First-principles data

| crystal | space group | case | method | remark | result |
|---|---|---|---|---|---|
| La3N2 | P-3m1, no. 164 | - | r2SCAN+rVV10 | - | density 6.42 g/cm³; energy above competing phases 3 meV/atom; cohesive energy 5.75 eV/atom; states at Fermi level 0.47 per eV per atom |
| Ga2Y4O | I4/mmm, no. 139 | - | r2SCAN+rVV10 | - | volume 22.8 Å³/atom |
| II-Nb2Ni4O9 | - | neutral O vacancy defect (v_{O}), O-rich conditions | GGA-PBEsol | - | formation energy 3.27 eV |
| rock-salt lead polonide | - | - | r2SCAN meta-GGA | - | magnetic moment 0.00 μB/atom |
| In8RuLa2 | P4/mmm, no. 123 | - | r2SCAN+rVV10 | - | formation energy -0.50 eV/atom |
| InRu4Zr3(11-20) slab | R-3m, no. 166 | - | r2SCAN meta-GGA | - | adsorption energy of whole H2O in r2SCAN -0.87 eV |
| IrFeBr6 | P-31c, no. 163 | - | r2SCAN+rVV10 | - | barrier to sliding 1.65 meV/Å²; barrier to sliding, at the harder gap if there are two 1.65 meV/Å² |
| BiSc3S6 | C2/c | (001) surface, against: Si | band alignment in G0W0 (on r2SCAN's bands) | - | ionisation energy by G0W0 6.31 eV; electron affinity by G0W0 3.42 eV; barrier for electrons from silicon by G0W0 at the most stable face 1.20 eV; barrier for holes from silicon by G0W0 at the most stable face 0.38 eV; limiting barrier from silicon by G0W0 0.38 eV |
| SnAg2Te2Se | Cmc21, no. 36 | Li interstitial defect (Li_{i}) | a hydrogen-like model (on r2SCAN+rVV10's band mass) | a hydrogen-like estimate | defect's donor level, below the conduction-band bottom 0.01 eV; defect's deepest level, from the nearer band edge 0.01 eV |
| Ga2Ag2TeSe3 | C2, no. 5 | - | HSE06 hybrid DFT | - | calculated band gap 1.37 eV |
| RuAsS | P21 | - | G0W0@r2SCAN (with r2SCAN's spin-orbit coupling added) | - | calculated least direct gap by G0W0 with spin-orbit coupling 0.69 eV; calculated excess of the least direct gap over the band gap by G0W0 with spin-orbit coupling 0.10 eV |
| TcZr31N32 | Pm-3m, no. 221 | - | GGA-PBEsol | - | volume 11.7 Å³/atom |